{"compound": "Sr6CrRu2O12", "space_group": "C2/m", "system": "99Ru Mössbauer spectrum", "method": "r2SCAN", "δ(Ru) relative to metallic Ru [mm/s]": -0.14}
{"compound": "MgMoPt6", "space_group": "#123", "method": "r2SCAN", "calculated electronic band gap [eV]": 0.00}
{"compound": "La2Ag3GaAl4", "space_group": "#115", "method": "r2SCAN", "reflectance at 450 nm [%]": 53, "reflectance at 550 nm [%]": 53, "reflectance at 633 nm [%]": 56, "reflectance at 650 nm [%]": 55}
{"compound": "LaPtZn2Si", "space_group": "#44", "method": "r2SCAN", "formation enthalpy [eV/atom]": -0.74}
{"compound": "Y2Ga2Al", "space_group": "#71", "method": "r2SCAN", "Drude plasma energy ħΩ_p [eV]": 4.38, "Fermi-surface rms average of vF [×10⁵ m/s]": 5.14, "ρ0λ product [×10⁻¹⁶ Ω m²]": 14.6, "minimum plasma energy ħω_p [eV]": 2.83, "highest plasma frequency ωp in any direction [eV]": 5.10, "ρλ product along the best axis [×10⁻¹⁶ Ω m²]": 11.1}
{"compound": "ScRu2Al2", "space_group": "#127", "method": "r2SCAN", "C_abs/V of a small sphere in water (400–700 nm) [μm²/μm³]": 18, "C_abs/V of a small sphere in water (700–1350 nm) [μm²/μm³]": 4.5}
{"compound": "Pu2H2Br3Cl", "space_group": "P3m1", "method": "r2SCAN+rVV10", "dNN(Pu–H) [Å]": 2.26, "dNN(Pu–Cl) [Å]": 2.85, "dNN(H–Br) [Å]": 2.97, "dNN(Pu–Br) [Å]": 2.98}
{"compound": "TiNbO4", "space_group": "Cmmm", "method": "r2SCAN+U", "ε″ (interband, 3 eV)": 0.01, "ε″ (interband, 5 eV)": 7.8}